Computed values

Ba2CaB2S6 in C2/m, (100) facet, 14.9 Å thick layer; DFT-r2SCAN; calculated energy band gap: 2.42 eV
Sr2TaNbN2O4 in I4; TPSSh; calculated energy band gap: 2.15 eV
Sc2Rh4ZnAgB in I4mm; BEEF-vdW; calculated energy band gap: 0.00 eV
Zr2TaFe intermetallic in P4mm; DFT-HSE06; calculated energy band gap: 0.00 eV
K2TlVSe4 in I-42m, (001) surface, 7.6 Å film; DFT-HSE06; calculated energy band gap: 2.44 eV
Ru2CoNiAl4 intermetallic in I4/mmm, (100) facet, 10.4 Å thick layer; DFT-HSE06; calculated energy band gap: 0.00 eV
hexagonal vanadium disilicide, (11-20) facet, 7.5 Å thick layer; HISS; calculated energy band gap: 0.00 eV [measured: bulk VSi2 (P6222): band gap 0 eV (a metal, no gap)]
RuPt2O6 in P-31m; r2SCAN+rVV10; calculated energy band gap: 0.00 eV
Cu5Zn6 intermetallic in Immm, (001) facet, 11.3 Å thick layer; DFT-HSE06; calculated energy band gap: 0.00 eV
PbF3, (001) film, about 9 Å thick; HISS; calculated energy band gap: 4.07 eV
Ni2GaSi (nickel gallium silicide) in P4/mmm, (110) facet, 3.9 Å thick layer; DFT-HSE06; calculated energy band gap: 0.00 eV
TiCoPtGa intermetallic, (100)-oriented film, ~10 Å thick, outermost Ga replaced by Al; DFT-HSE06; calculated energy band gap: 0.00 eV
potassium hexafluoroarsenate in C2/m; vdW-DF3-opt1; calculated energy band gap: 5.67 eV
CdSiN2 in Pna21, (010) surface, 16.7 Å film; DFT-HSE06; calculated energy band gap: 2.68 eV
TiRuSi (titanium ruthenium silicide) in Pnma, (100) facet, 9.0 Å thick layer; DFT-PBEsol; calculated energy band gap: 0.00 eV
ScNbGe (scandium niobium germanide) in P4/nmm; DFT-HSE06; calculated energy band gap: 0.00 eV
CdSn3Se4 in R-3m; DFT (LDA); calculated energy band gap: 0.00 eV
Sr2CaAg6 intermetallic, (10-10)-oriented film, ~7 Å thick ({11-20} of the parent hexagonal lattice), outermost Ag replaced by Cd; HSEsol; calculated energy band gap: 0.00 eV
Al2InGa3As2Sb4 in C2; HSE12s; calculated energy band gap: 0.00 eV
InGa3BP5 in R3m, (11-20) facet, 5.7 Å thick layer; HISS (remark: doubtful: the cells may differ in a second way, such as a distortion that only some of them made, so their differences needn't come from the stated change); calculated energy band gap: 0.92 eV
sodium gallate in Pna2_1, (010) facet, 7.2 Å thick layer; DFT-HSE06; calculated energy band gap: 4.07 eV
Ge2BiSb3Se8 in Pm; rev-vdW-DF2; calculated energy band gap: 0.23 eV
Ca3PbH2 (calcium lead hydride) in Cmcm, (110) facet, 20.8 Å thick layer; HSEsol; calculated energy band gap: 0.44 eV
Cr4ZnC2P in P-6m2; DFT-HSE06; calculated energy band gap: 0.00 eV